Simulation summary

- BaAg<sub>2</sub>Ga (11-20) (#166), 4.6 Å thick film: PBEsol mean distance to the nearest neighbour 2.804 Å, distance between the film's outermost nuclei 2.349 Å, shortest distance between two atoms 2.596 Å
- MnP-type palladium monosilicide (001) (#62), 9.1 Å thick film: PBEsol mean distance to the nearest neighbour 2.415 Å, distance between the film's outermost nuclei 8.004 Å, shortest distance between two atoms 2.395 Å
- ReSTe (#186), two-dimensional structure, 2L: PBE+D3(BJ) mean distance to the nearest neighbour 2.505 Å, height between the outermost atoms 10.18 Å, mean spacing of the layers 6.634 Å
- TiTaGe<sub>2</sub>Si<sub>2</sub> (110) (#22), 8.5 Å thick film: r2SCAN mean distance to the nearest neighbour 2.534 Å, distance between the film's outermost nuclei 7.694 Å, shortest distance between two atoms 2.492 Å
- Zr<sub>3</sub>WRu<sub>2</sub>Si<sub>3</sub> (010) (#38), 17.7 Å thick film: PBEsol mean distance to the nearest neighbour 2.557 Å, distance between the film's outermost nuclei 16.29 Å, shortest distance between two atoms 2.388 Å
- BaSrZr2O6 (I-42m), (100) surface, 8.7 Å film: PBEsol mean distance to the nearest neighbour 2.130 Å, distance between the film's outermost nuclei 7.774 Å, shortest distance between two atoms 1.920 Å
- RbInTe<sub>2</sub> (101) (#140), 5.6 Å thick film: r2SCAN mean distance to the nearest neighbour 3.053 Å, distance between the film's outermost nuclei 3.890 Å, shortest distance between two atoms 2.812 Å
- TiTaC<sub>2</sub> (11-20) (#166), 9.3 Å thick film: PBEsol mean distance to the nearest neighbour 2.124 Å, distance between the film's outermost nuclei 7.734 Å, shortest distance between two atoms 2.048 Å
- Zr<sub>3</sub>CN<sub>2</sub> (001) (#139), 20.8 Å thick film: PBEsol mean distance to the nearest neighbour 2.262 Å, distance between the film's outermost nuclei 18.46 Å, shortest distance between two atoms 2.164 Å
- In<sub>4</sub>P<sub>2</sub>AsSb (010) (#8), 4.4 Å thick film: PBE mean distance to the nearest neighbour 2.575 Å, distance between the film's outermost nuclei 3.471 Å, shortest distance between two atoms 2.514 Å
- thallium(I) metavanadate (010) (#57), 21.9 Å thick film: PBEsol mean distance to the nearest neighbour 1.895 Å, distance between the film's outermost nuclei 21.25 Å, shortest distance between two atoms 1.607 Å
- Li<sub>2</sub>MnO<sub>2</sub> (0001) (#164), 15.7 Å thick film: PBEsol mean distance to the nearest neighbour 1.996 Å, distance between the film's outermost nuclei 14.31 Å, shortest distance between two atoms 1.934 Å
- hexagonal copper(II) sulphide (0001), 13.5 Å thick film: PBEsol mean distance to the nearest neighbour 2.195 Å, distance between the film's outermost nuclei 10.76 Å, shortest distance between two atoms 2.168 Å
- Hf<sub>3</sub>CN<sub>2</sub> (001) (#139), 20.7 Å thick film: PBE mean distance to the nearest neighbour 2.251 Å, distance between the film's outermost nuclei 18.43 Å, shortest distance between two atoms 2.157 Å
- Tl<sub>2</sub>AlInSe<sub>4</sub> (100) (#121), 4.0 Å thick film: r2SCAN mean distance to the nearest neighbour 2.676 Å, distance between the film's outermost nuclei 2.489 Å, shortest distance between two atoms 2.430 Å
- HfTiGe<sub>2</sub>Si<sub>2</sub> (110) (#22), 8.6 Å thick film: PBEsol mean distance to the nearest neighbour 2.566 Å, distance between the film's outermost nuclei 7.578 Å, shortest distance between two atoms 2.525 Å
- TaNbCN (11-20) (#160), 9.4 Å thick film: PBEsol mean distance to the nearest neighbour 2.100 Å, distance between the film's outermost nuclei 7.790 Å, shortest distance between two atoms 2.030 Å
- ZrC, (001) film, about 12 Å thick, with Ta for the outermost Zr: PBE mean distance to the nearest neighbour 2.201 Å, height between the outermost atoms 9.253 Å, distance from a replaced site to the nearest atom of the rest of the film 2.030 Å
- Ga<sub>4</sub>Al<sub>2</sub>Sb<sub>3</sub>As<sub>3</sub> (010) (#8), 18.8 Å thick film: PBEsol mean distance to the nearest neighbour 2.505 Å, distance between the film's outermost nuclei 17.69 Å, shortest distance between two atoms 2.434 Å
- delafossite silver indium oxide (10-10), 3.9 Å thick film: PBE mean distance to the nearest neighbour 2.049 Å, distance between the film's outermost nuclei 2.967 Å, shortest distance between two atoms 1.955 Å
- GeAsSe (#52), two-dimensional structure, 2L: PBE+D3(BJ) mean distance to the nearest neighbour 2.412 Å, height between the outermost atoms 9.223 Å, mean spacing of the layers 5.823 Å
- quartz-type germanium(IV) oxide (0001), 9.5 Å thick film: r2SCAN mean distance to the nearest neighbour 1.737 Å, distance between the film's outermost nuclei 7.081 Å, shortest distance between two atoms 1.729 Å
- TiPtSi2 (Pmn21), (100) surface, 8.0 Å film: r2SCAN mean distance to the nearest neighbour 2.496 Å, distance between the film's outermost nuclei 6.206 Å, shortest distance between two atoms 2.441 Å
- Co<sub>2</sub>AgCu (110) (#99), 5.7 Å thick film: PBE mean distance to the nearest neighbour 2.459 Å, distance between the film's outermost nuclei 4.223 Å, shortest distance between two atoms 2.282 Å
- In<sub>2</sub>GaAs<sub>3</sub> (11-20) (#156), 8.4 Å thick film: PBEsol mean distance to the nearest neighbour 2.534 Å, distance between the film's outermost nuclei 7.078 Å, shortest distance between two atoms 2.444 Å
- ZnSiSb<sub>2</sub> (11-20) (#160), 10.7 Å thick film: PBE mean distance to the nearest neighbour 2.579 Å, distance between the film's outermost nuclei 9.654 Å, shortest distance between two atoms 2.499 Å
- NiAl<sub>5</sub> (001) (#10), 19.7 Å thick film: r2SCAN mean distance to the nearest neighbour 2.591 Å, distance between the film's outermost nuclei 17.93 Å, shortest distance between two atoms 2.517 Å
- chromium(III) vanadate (110) (#109), 6.8 Å thick film: PBE mean distance to the nearest neighbour 1.811 Å, distance between the film's outermost nuclei 6.405 Å, shortest distance between two atoms 1.716 Å
- 2H-BaMnO3 (P63/mmc), (11-20) surface, 11.5 Å film: PBE (remark: not the ground state) mean distance to the nearest neighbour 2.071 Å, distance between the film's outermost nuclei 10.85 Å, shortest distance between two atoms 1.846 Å
- TeSe (100) (#5), 22.3 Å thick film: PBEsol mean distance to the nearest neighbour 2.617 Å, distance between the film's outermost nuclei 20.34 Å, shortest distance between two atoms 2.534 Å
- HfSn2Te5Se, sheet: PBEsol mean distance to the nearest neighbour 2.829 Å, height between the outermost atoms 3.801 Å, lattice constant a 3.848 Å, lattice constant b 21.48 Å, mean distance from Se to its 3 nearest neighbours 2.743 Å, mean distance from Te to its 3 nearest neighbours 2.930 Å
- MoGeSi (110) (#107), 4.6 Å thick film: PBEsol mean distance to the nearest neighbour 2.517 Å, distance between the film's outermost nuclei 2.554 Å, shortest distance between two atoms 2.468 Å